First-principles data

rhombohedral SnInSb (space group R3m, no. 160) by HSE06 hybrid DFT (remark: doubtful: it includes the strain energy of another functional's geometry) => E$_{form}$ 0.03 eV per atom
tetragonal Nb$_{2}$Zr$_{2}$CN (space group P4mm, no. 99) by DFT-LDA => density of states N(E) averaged over approximately E$_{F}$ ± 0.4 eV 0.745 states/eV per atom
monoclinic PtHfSr$_{2}$O$_{6}$ (space group C2/m, no. 12), V$_{O}^{×}$ (4-fold site), 30-atom cell by DD-RSH-CAM => calculated maximum bandgap in the neighbourhood of the Fermi energy 4.195 eV, calculated HOMO-LUMO gap 4.195 eV
AgAlTe2 (space group I-42d), Bi substituting for Te, 1 in 16 by HSE06 hybrid DFT => calculated maximum bandgap in the neighbourhood of the Fermi energy 0.949 eV, calculated HOMO-LUMO gap 0.690 eV, total spin magnetic moment of the cell 1 Bohr magnetons, maximum site-projected spin moment 0.277 Bohr magnetons; vs experimental value: undoped AgAlTe2 (chalcopyrite, I-42d): band gap = 2.27 eV (300 K)